[DFT-PBEsol] Mg2GeSiO6 (R3), R3 order with 75% unlike pairs (remark: doubtful: it includes the strain energy of another functional's geometry): energy relative to the R3 ordering with 25% unlike pairs = 74.14 meV per atom